Calculated properties

T-phase (P42/nmc) HfO2 (101) film with 6 layers of metal ions and vacuum on both sides, indexed on a 3.6 × 3.6 × 5.2 Å cell, bare, doped with 1 Ta for Hf and 1 N for O per 45 Å² cell, dopants in the second cation layer by r2SCAN+rVV10 (remark: this method missed its lab check; includes the doped film's leaving its phase; the doped film is only metastable with the dopants in the middle) => segregation energy from the film's middle (negative if favorable) -0.989 eV per Ta